Computed values

trigonal WNbSe₃Te in P3m1 by BEEF-vdW => V/N 24.0 A^3/atom
NaCd2ScSe3S in Cm by DFT (r2SCAN) => static dielectric constant 8.6
MgCN2 in R-3m by PET-OMat-S (machine-learned potential) => average lattice thermal conductivity at room temperature 17.02 W/(m K), κ_L perpendicular to c at room temperature 15.74 W/(m K), κ_L,c(300 K) 19.57 W/(m K), orientation-averaged phonon thermal conductivity at room temperature for isotopically pure material 17.51 W/(m K)
Ba2ZrTiS6 in Fm-3m by BLYP => lowest optical-branch frequency at the BZ center (negative for an imaginary mode) -135.7 cm-1